DFT results

## Er3TlN (No. 221)
r2SCAN results
density: 11.33 g/cm³
energy above competing phases: -72 meV/atom
states at Fermi level: 0.36 per eV per atom

## ordered CdSiAs0.5P1.5 (No. 5)
AMSET without the carriers' screening of phonons (r2SCAN's bands fitted to HSE06's, with spin-orbit coupling) results
mobility of electrons at 300 K by AMSET: 305 cm²/(V s)
peak power factor with electrons at 300 K by AMSET: 7.3 μW/(cm K²)
Seebeck coefficient with 10¹⁹ electrons per cm³ at 300 K by AMSET: -178 μV/K
peak figure of merit with electrons at 300 K for an assumed lattice: 0.18
mobility of electrons at 300 K by AMSET along the second-best axis: 366 cm²/(V s)
rate at which polar phonons scatter electrons in the pure crystal at 300 K: 15.3 per ps

## chalcopyrite CuBS2
Boltzmann equation in r2SCAN results
share of the lattice thermal conductivity that is tunnelling between modes at 300 K by the Boltzmann equation in r2SCAN: 2.00 %
ratio of the best direction's lattice thermal conductivity to the worst's at 300 K by the Boltzmann equation in r2SCAN: 1.17
lattice thermal conductivity in its worst direction at 300 K by the Boltzmann equation in r2SCAN: 10.98 W/(m K)
mean width of the phonons, as a share of their frequency, at 300 K by the Boltzmann equation in r2SCAN: 1.60 %
mean lattice thermal conductivity in r2SCAN at 300 K: 11.59 W/(m K)

## TlAgSe (No. 62)
r2SCAN+rVV10 results
bulk modulus: 52 GPa